- Cu₆OF₁₁ in P1, #1: r2SCAN V/N 11.2 Å³ per atom